DFT results

According to DFT (PBEsol), Al2InN2P [Cm] has a DOS within ~0.4 eV of EF of 0.082 states/eV per atom.